Calculated properties

Q: What does DFT-PBEsol give for a neutral Rh-on-Ir antisite (next to 9 Ir and 3 Rh) in Ir4Rh [R-3m] (35-atom cell, Rh-rich)?
A: The defect formation energy is -0.06 eV.

Q: What does DFT-PBEsol give for a neutral P-on-As antisite (next to 5 Al and 1 Ga) in GaAl6P3As4 [P-1] (28-atom cell, from the pure elements)?
A: The defect formation energy is -0.23 eV.

Q: What does mBEEF give for a neutral V_Zn center in Ba2Zn2AsSbF2 [P4mm, no. 99] (32-atom cell, μ_i = μ_i(pure element)) (remark: doubtful: it includes the strain energy of another functional's geometry)?
A: The defect formation energy is 1.19 eV.

Task: estimate the DFT (r2SCAN) result for a neutral Ta_Ti center in TiTaNb2C3 [R3m, no. 160] (28-atom cell, μ_i = μ_i(pure element)).
Answer: defect formation energy 0.35 eV

Q: What does DFT (r2SCAN) give for a neutral Sr_Si center in cubic perovskite SrSiO3 (40-atom cell, μ_i = μ_i(pure element)) (remark: doubtful)?
A: The defect formation energy is 8.32 eV.

Q: What does DFT-PBEsol give for a neutral Sb_P center (site 1 of 2) in Ga7P2Sb5 [Cm, no. 8] (42-atom cell, μ_i = μ_i(pure element))?
A: The defect formation energy is 0.11 eV.

Task: estimate the DFT-PBEsol result for a neutral V_Si center (next to 2 Ge and 2 Si) in GeSi2 [P2/m, no. 10] (48-atom host supercell, Ge-rich regime).
Answer: defect formation energy 2.92 eV

Task: estimate the MS2 result for a neutral Ni_Pd center in TiPdNiSn [F-43m, no. 216] (32-atom cell, μ_i = μ_i(pure element)) (remark: doubtful: it includes the strain energy of another functional's geometry).
Answer: defect formation energy 0.37 eV

Task: estimate the MS-B86bl result for a neutral Se_Au center (6-fold site) in ScAuOSe [P2_1, no. 4] (32-atom cell, μ_i = μ_i(pure element)) (remark: doubtful: it includes the strain energy of another functional's geometry).
Answer: defect formation energy 0.46 eV

Q: What does DFT (r2SCAN) give for a neutral C interstitial in Co3Ni5 [P2/m] (32-atom cell, Ni-rich)?
A: The defect formation energy is 1.08 eV.

Q: What does hybrid DFT (HSE06) give for a neutral Ga_P center (site 2 of 3) in In5GaP3As3 [Pm, no. 6] (24-atom cell, μ_i = μ_i(pure element)) (remark: doubtful: it includes the strain energy of another functional's geometry)?
A: The defect formation energy is 2.44 eV.

Q: What does hybrid DFT (HSE06) give for a neutral V_Se center (site 1 of 2) in Cu2ZnSiSe3Te [Cm, no. 8] (32-atom cell, μ_i = μ_i(pure element)) (remark: doubtful: it includes the strain energy of another functional's geometry)?
A: The defect formation energy is 2.74 eV.